Simulation summary

According to DFT (LDA), Co4Al5Si3 (P-43m) has a volume of 13.5 Å³/atom.